DFT results

formula & space group & functional & result \\
\hline
In2TeS2 & I41md & r²SCAN+rVV10 & hole mass in the lightest direction 3.47 mₑ; hole mass in the heaviest direction 4.28 mₑ; distance from the holes' edge to the other spin's 0.00 eV; holes' distance to the next band at their edge 0.47 eV \\
CaGeSe2 & R-3m & r²SCAN+rVV10 & hole mass in the lightest direction 0.50 mₑ; hole mass in the heaviest direction 0.52 mₑ; distance from the holes' edge to the other spin's 0.00 eV; holes' distance to the next band at their edge 1.13 eV \\
thortveitite-type scandium pyrogermanate & - & r2SCAN & hole mass in the lightest direction 4.14 mₑ; hole mass in the heaviest direction 9.97 mₑ; density-of-states mass of the holes 11.85 mₑ; holes' distance to the next band at their edge 0.28 eV; holes' least distance to the next band, among the states near their edge 0.05 eV; distance from the holes' edge to the other spin's 0.00 eV \\
perovskite erbium chromite & - & r²SCAN+U+rVV10 & hole mass in the lightest direction 3.36 mₑ; hole mass in the heaviest direction 4.03 mₑ; distance from the holes' edge to the other spin's 0.00 eV; holes' distance to the next band at their edge 0.00 eV \\